Simulation summary

DFT (LDA) run on Y2InAlO6 (R3, No. 146) finished: conduction-band effective mass = 0.42 m₀
mBJ run on Li4H4SeSO10 (P1, No. 1) finished: conduction-band effective mass = 2.16 m₀